DFT results

CeBr3F (Pmma) was studied in r2SCAN+rVV10, where its electron m* (∥ a) equals 8.2 m₀ and its electron effective mass along b equals 32 m₀.